Calculated properties

[PET-OMat-S (machine-learned potential)] Ti2Ni2AlSb (space group R3m), -1.6% biaxial strain in the (0001) plane: energy relative to the unstrained cell = 6.467 meV/atom, mean in-plane stress, positive in tension = -4.018 GPa